DFT results

| Compound | Method | Remark | Thermodynamic threshold (T = 0 K) [eV] |
|---|---|---|---|
| gas-phase dissociative electron attachment e⁻ + AlH(NHMe) → AlH + NHMe⁻ | PBE0-D3(BJ)//ωB97X-D3(BJ) | not checked against measurements | 2.52 |